Relaxed structures from a DFT study of these cases:
- an In vacancy with added 2 H near the interface of amorphous Al2O3 on bixbyite In2O3(001)
- an In vacancy near the interface of amorphous Al2O3 on bixbyite In2O3(001)

They can include metastable forms and reference structures, such as a clean host or a free molecule. Learned potentials proposed many of the starting structures, and made any amorphous part.

A periodic cell (Al44H2In47O138, charge -1), relaxed in r2SCAN:
231
Lattice="10.1571 0 0 0 10.1571 0 0 0 26.5713" pbc="T T T"
O 6.55 4.001 0.132
O 1.948 4.514 0.184
O 3.869 9.412 0.329
In 2.647 7.713 0.912
In 0.09 4.935 1.023
In 7.878 2.662 1.14
In 7.587 7.711 1.132
In 0.203 9.789 1.062
In 2.708 2.797 1.179
In 5.298 5.391 1.18
In 5.264 0.531 1.252
O 9.312 1.209 2.095
O 1.188 6.405 2.116
O 6.302 9.066 2.122
O 4.195 4.004 2.221
O 3.988 6.76 2.295
O 9.064 8.627 2.448
O 1.717 9.128 2.397
O 3.645 1.323 2.526
O 8.758 4.12 2.472
O 6.757 6.292 2.488
O 6.494 1.707 2.625
O 1.377 3.611 2.642
In 7.824 0.094 3.318
In 2.651 5.222 3.301
In 0.483 7.735 3.632
In 5.503 7.725 3.645
In 9.986 2.663 3.671
In 4.912 2.663 3.751
In 2.656 0.141 3.97
In 7.791 5.215 4.033
O 4 8.714 4.731
O 1.353 1.701 4.831
O 6.443 3.669 4.812
O 9.102 6.798 4.757
O 6.782 9.174 4.834
O 8.744 1.256 4.857
O 3.664 4.132 4.903
O 1.731 6.339 4.865
O 9.217 4.016 5.248
O 6.318 6.425 5.208
O 1.246 9.104 5.185
O 4.1 1.322 5.26
In 0.154 0.482 6.218
In 2.707 2.7 6.219
In 7.768 2.685 6.21
In 5.238 4.895 6.245
In 0.149 5.58 6.216
In 2.672 7.783 6.201
In 7.759 7.778 6.189
In 5.235 9.961 6.202
O 6.335 1.367 7.178
O 1.294 4.052 7.233
O 4.113 6.455 7.166
O 9.181 9.119 7.163
O 8.717 6.347 7.469
O 3.643 9.214 7.528
O 1.751 1.264 7.563
O 9.13 1.736 7.633
O 6.812 4.126 7.57
O 1.335 6.826 7.617
O 6.409 8.747 7.606
O 4.021 3.676 7.687
In 7.739 0.156 8.414
In 2.701 5.297 8.408
In 0.608 2.672 8.756
In 5.571 2.737 8.825
In 4.849 7.814 8.764
In 9.947 7.782 8.78
H 8.471 2.897 8.956
In 2.708 0.168 9.13
In 7.753 5.357 9.105
O 8.949 3.472 9.582
O 6.37 6.871 9.845
O 6.824 1.349 9.934
O 3.62 6.386 9.949
O 1.345 8.789 9.862
O 8.741 9.274 9.933
O 4.011 1.767 9.966
O 1.71 4.157 10.025
O 9.141 6.476 10.219
O 1.286 1.406 10.348
O 6.403 4.112 10.318
O 4.095 9.164 10.325
H 1.138 4.72 10.581
In 5.228 0.535 11.341
In 5.268 5.643 11.315
In 2.657 7.814 11.329
In 7.798 7.761 11.284
In 0.132 10.016 11.3
In 7.806 2.795 11.392
In 2.679 2.65 11.478
O 4.18 4.046 12.188
O 6.337 9.138 12.203
O 9.214 1.371 12.351
O 1.338 6.484 12.364
O 6.432 1.801 12.639
O 6.84 6.375 12.611
O 9.128 8.768 12.644
O 1.697 9.282 12.637
O 4.081 6.905 12.68
O 8.721 4.025 12.757
O 3.698 1.286 12.882
O 1.626 3.504 13.047
In 7.726 0.144 13.412
In 2.727 5.292 13.4
In 4.96 2.794 13.847
In 0.434 7.712 13.766
In 10.037 2.802 13.904
In 5.545 7.782 13.913
In 7.95 5.321 14.155
In 2.547 0.097 14.291
O 4.095 4.503 14.877
O 8.971 6.995 14.903
O 6.989 9.005 14.868
O 4.164 9.093 15.017
O 1.06 1.42 15.133
O 6.736 3.609 15.056
O 8.682 1.129 15.201
O 5.803 1.32 15.209
O 2.126 6.285 15.28
O 6.24 6.262 15.283
O 9.376 4.157 15.437
O 1.119 8.903 15.438
Al 7.284 2.053 15.774
Al 7.97 8.059 15.916
Al 4.772 0.223 16.066
Al 10.122 0.189 16.094
Al 5.905 4.768 16.123
O 3.347 1.227 16.335
Al 3.114 5.01 16.313
O 1.688 3.918 16.462
Al 1.712 7.387 16.642
Al 1.892 2.118 16.76
Al 0.123 4.808 16.768
O 9.118 9.053 16.907
O 4.631 4.102 17.188
O 7.401 4.901 17.347
O 0.203 6.533 17.273
O 7.021 7.676 17.361
O 5.633 10.016 17.531
O 0.59 1.105 17.558
O 7.354 2.104 17.553
O 3.063 6.282 17.609
O 1.433 8.587 17.997
Al 9.832 8.112 18.319
Al 7.999 3.556 18.372
O 9.787 3.997 18.386
Al 7.41 6.32 18.355
Al 5.855 8.47 18.466
O 2.401 2.8 18.554
Al 4.126 3.22 18.602
Al 6.546 0.888 18.701
O 4.189 8.246 18.976
O 5.908 6.49 19.234
Al 0.717 0.699 19.283
Al 3.827 6.424 19.294
Al 2.568 8.755 19.302
O 5.006 1.833 19.4
O 8.733 6.951 19.407
Al 1.073 3.582 19.482
O 6.818 9.437 19.574
O 9.72 9.498 19.63
O 6.912 3.919 19.706
O 4.188 4.572 19.727
O 2.414 0.275 19.799
O 7.703 1.446 20.055
O 2.194 7.251 20.122
O 0.259 2.165 20.215
O 1.798 4.708 20.649
Al 5.891 5.265 20.596
Al 8.209 9.855 20.658
Al 3.926 1.003 20.772
Al 6.484 2.56 20.908
O 4.373 6.337 21.212
Al 8.482 6.812 21.211
Al 1.543 6.309 21.442
O 3.085 2.42 21.543
Al 3.611 4.217 21.497
Al 9.284 2.272 21.625
O 5.542 1.203 21.74
O 7.242 5.709 21.691
O 5.431 3.919 21.787
O 7.839 8.391 21.79
O 3.729 9.477 21.78
O 9.983 6.168 21.938
O 9.135 0.534 22.044
O 7.767 2.977 22.093
Al 3.988 7.718 22.216
O 0.196 3.381 22.579
O 2.344 7.295 22.752
Al 1.882 2.796 22.917
O 1.463 0.926 22.951
Al 6.894 4.224 23.072
O 2.797 4.458 23.083
Al 2.917 10.137 23.191
Al 6.914 8.294 23.346
Al 10.138 0.042 23.403
Al 9.93 4.974 23.353
Al 5.706 1.173 23.482
O 5.196 7.748 23.527
O 0.096 8.53 23.929
O 6.875 10.011 23.995
O 4.084 0.897 24.127
O 8.405 4.685 24.122
O 6.151 2.715 24.167
O 6.09 5.38 24.152
O 7.933 7.366 24.419
O 0.863 5.83 24.488
Al 1.734 7.628 24.477
O 2.499 9.279 24.619
O 1.691 2.991 24.692
O 9.472 1.004 24.795
Al 4.839 6.362 24.901
Al 2.41 4.768 25.018
Al 7.477 5.781 25.241
O 3.131 6.765 25.347
Al 7.902 0.324 25.388
Al 9.435 7.75 25.381
Al 0.452 2.171 25.608
Al 5.321 3.219 25.631
O 4.202 4.591 25.561
Al 3.211 0.411 25.741
O 6.043 6.738 26.275
O 0.87 8.025 26.295
O 8.597 9.116 26.306
O 4.228 1.953 26.435
O 6.923 1.158 26.523
O 8.792 6.312 26.512
O 1.577 1.079 26.554
O 9.579 3.175 26.559

A periodic cell (Al44H2In47O138, charge +2, net moment 1 μB), relaxed in HSE06:
231
Lattice="10.1571 0 0 0 10.1571 0 0 0 26.5713" pbc="T T T"
O 9.6 3.164 0.005
O 6.539 3.955 0.179
O 1.973 4.511 0.184
O 3.885 9.411 0.337
In 2.675 7.719 0.909
In 0.118 4.928 1.01
In 7.901 2.648 1.14
In 7.63 7.706 1.134
In 0.235 9.786 1.076
In 5.295 0.516 1.24
In 2.739 2.795 1.167
In 5.346 5.384 1.188
O 9.336 1.196 2.114
O 1.195 6.399 2.127
O 6.342 9.056 2.125
O 4.217 4.007 2.211
O 4.018 6.755 2.282
O 1.736 9.12 2.413
O 3.682 1.316 2.521
O 8.79 4.114 2.482
O 6.795 6.296 2.51
O 9.091 8.612 2.484
O 6.524 1.681 2.629
O 1.412 3.601 2.634
In 7.854 0.092 3.31
In 2.671 5.221 3.257
In 10.017 2.666 3.64
In 0.515 7.735 3.638
In 5.542 7.722 3.621
In 4.942 2.655 3.712
In 2.693 0.135 3.949
In 7.825 5.205 4.032
O 4.054 8.705 4.726
O 1.384 1.698 4.803
O 6.468 3.66 4.798
O 6.826 9.173 4.848
O 8.786 1.259 4.868
O 3.682 4.134 4.866
O 1.775 6.345 4.854
O 9.149 6.792 4.868
O 6.372 6.429 5.238
O 1.295 9.104 5.208
O 4.135 1.324 5.251
O 9.235 4.03 5.26
In 0.205 0.521 6.181
In 2.726 2.707 6.163
In 7.817 2.67 6.177
In 5.228 4.884 6.161
In 0.223 5.568 6.192
In 2.735 7.766 6.164
In 7.787 7.786 6.189
In 5.272 9.961 6.155
O 9.215 9.168 7.144
O 6.393 1.335 7.17
O 1.324 4.058 7.161
O 4.153 6.424 7.198
O 1.758 1.298 7.55
O 6.809 4.094 7.492
O 3.701 9.206 7.511
O 4.072 3.65 7.62
O 1.408 6.816 7.612
O 6.474 8.747 7.621
O 9.159 1.771 7.689
O 8.822 6.412 7.723
In 7.804 0.175 8.395
In 2.738 5.223 8.419
In 10.088 7.901 8.626
In 0.59 2.734 8.73
In 5.591 2.672 8.705
In 4.921 7.807 8.692
In 2.738 0.22 9.043
In 7.642 5.245 8.963
O 9.14 3.893 9.831
O 1.387 8.84 9.81
O 6.87 1.322 9.934
O 4.051 1.769 9.921
O 1.813 4.059 9.896
O 6.542 6.836 9.854
O 8.765 9.082 9.915
O 3.721 6.429 9.95
O 4.162 9.201 10.249
O 6.348 4.081 10.254
O 1.261 1.386 10.364
H 9.74 4.386 10.412
O 9.905 6.603 10.94
In 2.754 7.927 11.188
In 5.197 0.602 11.29
In 2.675 2.783 11.284
In 7.765 2.786 11.305
In 5.248 5.619 11.272
In 7.637 7.908 11.346
In 0.124 10.02 11.292
O 0.7 6.643 11.827
O 6.209 9.2 12.245
O 9.141 1.394 12.329
O 4.113 4.13 12.253
O 6.359 1.846 12.604
O 6.707 6.453 12.603
O 9.035 8.841 12.637
O 1.664 9.111 12.591
O 8.585 4.074 12.722
O 3.902 6.933 12.68
O 3.508 1.422 12.846
O 1.538 3.655 13.118
In 7.623 0.196 13.427
In 2.814 5.397 13.553
In 4.905 2.776 13.85
H 1.988 3.11 13.784
In 9.772 2.816 13.923
In 0.298 7.838 13.88
In 5.436 7.811 13.966
In 7.809 5.355 14.148
In 2.437 0.154 14.247
O 3.814 4.295 14.94
O 1.782 6.632 14.936
O 8.811 7.03 14.872
O 6.911 9.019 14.864
O 4.063 9.12 14.959
O 0.983 1.669 15.071
O 6.646 3.601 15.087
O 8.579 1.199 15.18
O 5.72 1.296 15.171
O 6.013 6.151 15.24
O 0.876 9.281 15.23
O 9.252 4.216 15.4
Al 7.156 2.043 15.807
Al 7.931 8.138 15.931
Al 4.677 0.215 16.053
Al 10.006 0.311 16.074
O 3.244 1.23 16.233
Al 6.016 4.756 16.28
O 1.572 3.96 16.435
Al 3.189 4.651 16.539
Al 1.812 2.137 16.723
Al 1.713 7.138 16.687
Al 10.134 4.761 16.786
O 9.072 9.102 16.9
O 4.713 3.967 17.235
O 0.137 6.476 17.225
O 6.985 7.619 17.311
O 7.454 4.888 17.399
O 0.551 1.131 17.538
O 3.041 6.145 17.464
O 5.587 10.004 17.492
O 7.289 2.093 17.555
O 1.446 8.495 17.845
Al 9.825 8.144 18.279
Al 7.981 3.483 18.448
O 9.752 3.95 18.397
Al 7.44 6.335 18.388
Al 5.836 8.446 18.421
O 2.414 2.867 18.47
Al 6.503 0.854 18.707
Al 4.157 3.156 18.702
O 4.154 8.171 18.83
O 5.908 6.462 19.206
Al 2.55 8.727 19.196
Al 0.712 0.71 19.278
Al 3.837 6.41 19.332
O 4.97 1.744 19.402
O 8.761 6.986 19.385
Al 1.078 3.585 19.489
O 6.818 9.405 19.521
O 9.74 9.498 19.578
O 2.405 0.236 19.717
O 6.849 3.879 19.706
O 4.183 4.572 19.727
O 7.682 1.432 20.016
O 2.196 7.216 20.028
O 0.272 2.166 20.205
O 1.811 4.713 20.622
Al 5.904 5.269 20.617
Al 8.216 9.851 20.635
Al 3.938 0.961 20.803
Al 6.506 2.546 20.947
O 4.393 6.376 21.176
Al 8.513 6.829 21.213
Al 1.568 6.317 21.414
O 3.088 2.405 21.501
Al 3.625 4.185 21.51
O 7.281 5.707 21.644
Al 9.336 2.272 21.663
O 5.559 1.201 21.752
O 5.442 3.923 21.794
O 7.85 8.404 21.767
O 3.729 9.486 21.762
O 10.015 6.178 21.913
O 9.171 0.526 22.01
O 7.803 2.973 22.084
Al 4.019 7.728 22.228
O 0.233 3.395 22.568
O 2.365 7.304 22.708
O 1.48 0.929 22.943
Al 1.904 2.791 22.931
Al 6.93 4.204 23.101
O 2.814 4.439 23.066
Al 2.93 10.138 23.197
Al 9.972 4.991 23.343
Al 6.939 8.314 23.344
Al 0 0.038 23.399
Al 5.724 1.173 23.501
O 5.231 7.754 23.512
O 0.135 8.534 23.929
O 6.902 10.021 23.995
O 4.095 0.906 24.119
O 8.443 4.705 24.105
O 6.137 5.396 24.139
O 6.178 2.72 24.17
O 7.975 7.403 24.409
O 0.905 5.84 24.47
Al 1.768 7.619 24.463
O 2.535 9.267 24.613
O 1.7 2.998 24.694
O 9.49 1.008 24.779
Al 4.87 6.337 24.91
Al 2.436 4.772 25.023
Al 7.522 5.828 25.21
O 3.163 6.752 25.325
Al 7.932 0.321 25.393
Al 9.479 7.771 25.388
O 4.233 4.585 25.536
Al 0.47 2.169 25.612
Al 5.338 3.206 25.642
Al 3.227 0.405 25.746
O 6.086 6.716 26.277
O 0.911 8.031 26.303
O 8.642 9.127 26.326
O 4.243 1.938 26.433
O 6.949 1.144 26.527
O 8.825 6.326 26.502
O 1.592 1.073 26.556

A periodic cell (Al44H2In47O138, charge +1), relaxed in HSE06:
231
Lattice="10.1571 0 0 0 10.1571 0 0 0 26.5713" pbc="T T T"
O 9.59 3.167 0.005
O 6.526 3.955 0.183
O 1.961 4.498 0.179
O 3.882 9.414 0.338
In 2.672 7.721 0.921
In 0.116 4.924 1.027
In 7.631 7.71 1.146
In 0.232 9.79 1.086
In 7.895 2.65 1.15
In 2.738 2.796 1.179
In 5.351 5.389 1.207
In 5.291 0.517 1.25
O 9.334 1.2 2.12
O 1.199 6.399 2.132
O 6.34 9.057 2.134
O 4.216 4.007 2.216
O 4.021 6.757 2.291
O 1.738 9.123 2.417
O 3.68 1.317 2.527
O 8.789 4.114 2.488
O 6.801 6.298 2.518
O 9.095 8.614 2.487
O 6.523 1.68 2.634
O 1.408 3.606 2.641
In 7.857 0.093 3.329
In 2.673 5.223 3.278
In 5.552 7.723 3.649
In 4.943 2.656 3.728
In 10.022 2.663 3.664
In 0.521 7.735 3.654
In 2.697 0.133 3.968
In 7.832 5.208 4.051
O 4.055 8.702 4.738
O 1.387 1.69 4.816
O 6.475 3.658 4.802
O 8.795 1.252 4.881
O 3.688 4.13 4.871
O 1.778 6.349 4.866
O 9.155 6.795 4.87
O 6.837 9.165 4.859
O 6.387 6.428 5.249
O 1.3 9.102 5.212
O 4.142 1.318 5.256
O 9.242 4.032 5.265
In 0.21 0.501 6.222
In 2.729 2.701 6.181
In 7.826 2.669 6.194
In 5.238 4.885 6.178
In 0.222 5.58 6.222
In 2.729 7.769 6.198
In 7.812 7.789 6.225
In 5.28 9.955 6.176
O 6.407 1.33 7.171
O 1.329 4.058 7.158
O 4.162 6.428 7.198
O 9.241 9.138 7.194
O 6.819 4.092 7.499
O 3.711 9.206 7.52
O 1.768 1.299 7.558
O 4.088 3.643 7.617
O 1.405 6.816 7.642
O 6.474 8.746 7.632
O 9.172 1.779 7.697
O 8.82 6.393 7.714
In 7.824 0.169 8.413
In 2.751 5.225 8.423
In 5.601 2.667 8.72
In 4.931 7.809 8.729
In 0.596 2.749 8.752
In 10.068 7.816 8.778
In 7.657 5.234 8.984
In 2.741 0.208 9.056
O 1.387 8.882 9.811
O 6.877 1.333 9.931
O 4.073 1.732 9.918
O 9.158 3.914 9.852
O 1.865 4.035 9.88
O 3.731 6.422 9.94
O 6.57 6.834 9.859
O 8.758 9.149 9.942
O 6.351 4.077 10.262
O 4.134 9.167 10.278
O 1.265 1.399 10.363
H 9.694 4.503 10.417
O 9.834 6.638 10.835
In 2.657 7.875 11.192
In 5.223 0.548 11.286
In 2.701 2.746 11.269
In 7.775 2.786 11.314
In 5.256 5.634 11.267
In 0.129 10.04 11.299
In 7.781 7.822 11.361
O 0.775 6.699 11.814
O 4.109 4.117 12.206
O 6.266 9.151 12.218
O 9.145 1.399 12.331
O 6.362 1.826 12.598
O 6.73 6.422 12.604
O 1.676 9.194 12.62
O 3.9 6.928 12.659
O 9.065 8.88 12.68
O 8.588 4.037 12.758
O 3.539 1.415 12.863
O 1.538 3.547 13.115
In 7.624 0.179 13.42
In 2.747 5.361 13.428
In 4.918 2.784 13.836
H 2.046 3.022 13.751
In 0.339 7.764 13.761
In 9.787 2.769 13.941
In 5.455 7.792 13.925
In 7.835 5.341 14.156
In 2.479 0.107 14.253
O 8.832 7.033 14.836
O 3.815 4.341 14.864
O 1.754 6.522 14.876
O 6.903 9.011 14.865
O 4.092 9.098 14.973
O 0.994 1.517 15.075
O 6.653 3.595 15.092
O 8.608 1.164 15.184
O 5.742 1.298 15.17
O 6.046 6.166 15.239
O 9.278 4.186 15.42
O 1.02 9.033 15.384
Al 7.189 2.033 15.8
Al 7.939 8.119 15.907
Al 4.709 0.208 16.045
Al 10.082 0.223 16.079
O 3.274 1.222 16.253
Al 5.997 4.761 16.256
O 1.599 3.936 16.425
Al 3.153 4.786 16.429
Al 1.634 7.359 16.526
Al 1.839 2.121 16.738
Al 0.03 4.802 16.764
O 9.074 9.09 16.89
O 4.648 4.037 17.191
O 0.133 6.533 17.183
O 6.994 7.639 17.313
O 7.431 4.9 17.383
O 2.993 6.266 17.376
O 0.565 1.112 17.536
O 5.596 10.014 17.499
O 7.297 2.104 17.555
O 1.406 8.545 17.913
Al 9.812 8.134 18.289
Al 7.986 3.514 18.42
O 9.76 3.986 18.381
Al 7.429 6.341 18.374
Al 5.834 8.455 18.423
O 2.39 2.834 18.489
Al 4.125 3.184 18.648
Al 6.501 0.87 18.707
O 4.15 8.197 18.848
O 5.899 6.482 19.197
Al 2.541 8.733 19.22
Al 0.702 0.698 19.273
Al 3.807 6.427 19.285
O 4.965 1.788 19.39
O 8.749 6.975 19.389
Al 1.061 3.58 19.477
O 6.8 9.418 19.535
O 9.708 9.504 19.591
O 2.397 0.245 19.746
O 6.86 3.902 19.695
O 4.159 4.592 19.691
O 7.669 1.44 20.029
O 2.193 7.213 20.038
O 0.244 2.165 20.191
O 1.795 4.708 20.614
Al 5.886 5.286 20.6
Al 8.199 9.857 20.641
Al 3.918 0.979 20.788
Al 6.481 2.564 20.927
O 4.378 6.374 21.166
Al 8.5 6.828 21.212
Al 1.564 6.31 21.418
O 3.071 2.416 21.501
Al 3.6 4.201 21.483
Al 9.303 2.275 21.643
O 7.259 5.714 21.649
O 5.537 1.216 21.743
O 5.418 3.935 21.77
O 7.839 8.403 21.772
O 3.727 9.489 21.764
O 10.005 6.179 21.914
O 9.151 0.533 22.02
O 7.776 2.984 22.078
Al 4.009 7.728 22.218
O 0.208 3.393 22.557
O 2.356 7.309 22.712
O 1.473 0.929 22.941
Al 1.884 2.797 22.914
O 2.784 4.456 23.046
Al 6.914 4.222 23.086
Al 2.925 10.141 23.195
Al 9.961 4.99 23.341
Al 6.925 8.318 23.346
Al 10.147 0.047 23.399
Al 5.713 1.184 23.49
O 5.219 7.755 23.509
O 0.126 8.542 23.934
O 6.89 10.029 23.994
O 4.089 0.909 24.12
O 8.431 4.714 24.101
O 6.127 5.403 24.14
O 6.163 2.73 24.164
O 7.962 7.412 24.416
O 0.893 5.842 24.471
Al 1.76 7.626 24.467
O 2.528 9.273 24.614
O 1.683 3.003 24.679
O 9.482 1.012 24.784
Al 4.855 6.334 24.914
Al 2.42 4.77 25.017
Al 7.512 5.834 25.212
O 3.152 6.757 25.333
Al 7.922 0.325 25.394
Al 9.47 7.777 25.393
O 4.216 4.582 25.516
Al 0.464 2.174 25.614
Al 5.327 3.209 25.641
Al 3.224 0.41 25.748
O 6.074 6.713 26.281
O 0.904 8.036 26.307
O 8.633 9.132 26.33
O 4.237 1.941 26.436
O 6.941 1.149 26.53
O 8.817 6.33 26.504
O 1.587 1.08 26.555

A periodic cell (Al44H2In47O138, charge -1), relaxed in HSE06:
231
Lattice="10.1571 0 0 0 10.1571 0 0 0 26.5713" pbc="T T T"
O 9.557 3.172 0.004
O 6.481 3.949 0.202
O 1.928 4.478 0.178
O 3.855 9.425 0.351
In 2.65 7.721 0.932
In 0.093 4.918 1.042
In 0.204 9.792 1.092
In 7.866 2.648 1.157
In 2.709 2.796 1.201
In 5.322 5.392 1.229
In 7.602 7.713 1.153
In 5.262 0.527 1.263
O 9.304 1.203 2.107
O 1.184 6.395 2.135
O 6.307 9.059 2.132
O 4.18 4.014 2.243
O 3.993 6.758 2.308
O 1.71 9.124 2.418
O 3.646 1.323 2.541
O 8.756 4.113 2.487
O 6.775 6.301 2.516
O 9.068 8.621 2.481
O 6.481 1.688 2.639
O 1.372 3.61 2.653
In 7.82 0.095 3.337
In 2.646 5.217 3.32
In 9.984 2.662 3.683
In 0.486 7.727 3.658
In 5.52 7.731 3.665
In 4.905 2.659 3.766
In 2.662 0.141 3.986
In 7.802 5.207 4.057
O 4.013 8.712 4.739
O 8.748 1.267 4.849
O 1.357 1.7 4.835
O 6.448 3.664 4.808
O 9.115 6.785 4.821
O 3.657 4.121 4.918
O 1.736 6.342 4.882
O 6.791 9.163 4.853
O 6.338 6.421 5.228
O 1.264 9.102 5.2
O 4.093 1.319 5.273
O 9.222 4.024 5.268
In 0.164 0.492 6.213
In 7.779 2.687 6.232
In 5.239 4.884 6.238
In 2.695 7.781 6.21
In 7.76 7.76 6.226
In 5.239 9.962 6.209
In 2.694 2.693 6.252
In 0.166 5.573 6.251
O 9.192 9.11 7.145
O 6.337 1.364 7.169
O 4.132 6.451 7.174
O 1.293 4.056 7.257
O 6.804 4.129 7.536
O 3.661 9.207 7.538
O 1.722 1.286 7.591
O 9.13 1.689 7.591
O 8.767 6.373 7.599
O 1.366 6.824 7.635
O 6.424 8.754 7.615
O 4.041 3.666 7.681
In 7.758 0.18 8.402
In 2.74 5.275 8.404
In 9.995 7.844 8.731
In 0.465 2.689 8.785
In 5.6 2.721 8.807
In 4.898 7.8 8.769
In 2.714 0.189 9.119
In 7.824 5.202 9.111
O 9.059 3.619 9.727
O 6.488 6.828 9.817
O 6.812 1.302 9.922
O 3.679 6.39 9.943
O 1.359 8.789 9.869
O 8.748 9.223 9.904
O 4.024 1.758 9.957
O 1.821 4.111 10.003
O 1.282 1.393 10.349
O 6.381 4.087 10.303
O 4.115 9.161 10.31
O 9.267 6.521 10.357
H 1.235 4.619 10.579
H 9.904 6.211 11.026
In 5.24 0.565 11.32
In 7.895 2.786 11.296
In 5.293 5.621 11.3
In 2.694 7.827 11.319
In 7.717 7.844 11.287
In 0.145 10.014 11.301
In 2.692 2.636 11.462
O 4.181 4.054 12.194
O 6.311 9.171 12.217
O 1.296 6.491 12.309
O 9.231 1.359 12.358
O 6.471 1.83 12.594
O 6.835 6.4 12.59
O 9.118 8.773 12.616
O 1.707 9.264 12.642
O 4.071 6.893 12.677
O 8.691 4.019 12.772
O 3.708 1.3 12.877
O 1.612 3.527 13.003
In 7.717 0.179 13.414
In 2.722 5.29 13.382
In 4.997 2.802 13.81
In 0.428 7.733 13.754
In 10.037 2.819 13.885
In 5.535 7.782 13.914
In 7.938 5.317 14.154
In 2.553 0.106 14.283
O 7 8.994 14.839
O 4.097 4.504 14.873
O 8.969 6.994 14.873
O 4.173 9.11 14.994
O 1.054 1.418 15.112
O 6.726 3.611 15.061
O 8.676 1.127 15.207
O 5.818 1.322 15.185
O 2.115 6.278 15.258
O 6.241 6.257 15.263
O 9.368 4.147 15.433
O 1.119 8.899 15.423
Al 7.287 2.061 15.779
Al 7.97 8.053 15.898
Al 4.779 0.236 16.047
Al 10.123 0.186 16.081
Al 5.876 4.768 16.107
O 3.344 1.228 16.299
Al 3.102 5.003 16.302
O 1.679 3.912 16.453
Al 1.698 7.367 16.636
Al 1.891 2.112 16.745
Al 0.111 4.795 16.763
O 9.12 9.042 16.886
O 4.613 4.102 17.186
O 7.379 4.908 17.346
O 0.188 6.521 17.256
O 7.011 7.682 17.348
O 0.601 1.09 17.543
O 5.625 10.034 17.523
O 7.344 2.11 17.557
O 3.049 6.28 17.593
O 1.421 8.566 17.994
Al 7.394 6.329 18.349
Al 9.819 8.111 18.307
Al 7.979 3.568 18.369
O 9.772 3.993 18.377
O 2.394 2.794 18.542
Al 5.848 8.485 18.452
Al 4.114 3.225 18.603
Al 6.532 0.9 18.707
O 4.181 8.245 18.952
O 5.897 6.493 19.23
Al 0.713 0.693 19.271
Al 3.822 6.426 19.289
Al 2.561 8.745 19.295
O 4.993 1.837 19.404
O 8.722 6.955 19.397
Al 1.061 3.573 19.47
O 6.809 9.447 19.562
O 9.707 9.5 19.612
O 6.9 3.918 19.71
O 4.18 4.577 19.725
O 2.405 0.263 19.794
O 7.69 1.448 20.069
O 2.204 7.246 20.127
O 0.244 2.157 20.197
O 1.787 4.705 20.623
Al 5.882 5.272 20.6
Al 8.204 9.854 20.651
Al 3.913 1.002 20.779
Al 6.466 2.567 20.917
O 4.369 6.344 21.207
Al 8.482 6.813 21.205
Al 1.559 6.296 21.45
O 3.069 2.419 21.535
Al 3.596 4.211 21.485
Al 9.258 2.265 21.606
O 5.522 1.215 21.749
O 7.242 5.71 21.683
O 5.417 3.929 21.791
O 7.831 8.391 21.783
O 3.722 9.484 21.788
O 9.989 6.174 21.929
O 9.137 0.529 22.039
O 7.748 2.973 22.102
Al 3.986 7.72 22.22
O 0.171 3.382 22.551
O 2.347 7.298 22.759
Al 1.851 2.798 22.897
O 1.459 0.927 22.953
O 2.749 4.465 23.048
Al 6.892 4.229 23.081
Al 2.916 10.145 23.202
Al 9.938 4.979 23.343
Al 6.906 8.311 23.343
Al 10.134 0.05 23.409
Al 5.698 1.187 23.49
O 5.198 7.748 23.524
O 0.104 8.542 23.947
O 6.87 10.024 23.998
O 4.08 0.904 24.139
O 8.41 4.715 24.114
O 6.141 2.726 24.183
O 6.102 5.393 24.162
O 7.936 7.411 24.427
O 0.869 5.832 24.486
Al 1.744 7.632 24.49
O 2.5 9.288 24.628
O 1.652 2.998 24.67
O 9.463 1.007 24.799
Al 4.829 6.339 24.922
Al 2.383 4.752 25.012
Al 7.489 5.834 25.218
Al 7.898 0.323 25.398
O 3.134 6.78 25.378
Al 9.445 7.776 25.399
O 4.176 4.584 25.507
Al 0.439 2.179 25.62
Al 5.293 3.217 25.642
Al 3.201 0.418 25.756
O 6.046 6.71 26.293
O 0.875 8.036 26.316
O 8.604 9.128 26.332
O 4.207 1.952 26.448
O 6.918 1.142 26.538
O 8.792 6.329 26.513
O 1.563 1.089 26.565
